{"compound": "Heusler TiCo2Sn", "space_group": "#225", "system": "(110) slab, t_film = 4.3 Å", "method": "DFT (PBE)", "average DOS within approximately ±0.2 eV of the Fermi level [states/eV per atom]": 0.970, "spin polarization near the Fermi level [%]": 2.12, "largest single-site spin moment (m_max) [μ_B]": 0.099}
{"compound": "B2 HfRu", "system": "(110) slab, t_film = 9.1 Å", "method": "vdW-DF-cx", "average DOS within approximately ±0.2 eV of the Fermi level [states/eV per atom]": 0.627}